Formula  Space group  Case  Method  Remark  Result
Cd2SeTe  P3m1  +1.5% biaxial strain in the (0001) plane  PET-MAD-S 1.6 (machine-learned potential)  without LO-TO splitting  ω_max(Γ) 166 cm^-1
ScInAlN3  P3m1  -  r²SCANh  -  calculated Eg^dir 3.467 eV
AgCuSn  I4mm  -  DFT-PBEsol  -  formation energy 0.07 eV per atom
MoFe6Co  P-6m2  -  MACE-MPA-0 (machine-learned potential)  -  lowest optical phonon frequency at Γ (imaginary shown as negative) 57.55 cm^-1